Sb2POBr [P4/nmm]
functional: PBEsol
V/N: 22 Å³/atom

trigonal NiZnGa2 [P-3m1], at 6 GPa
functional: PBEsol
V/N: 15 Å³/atom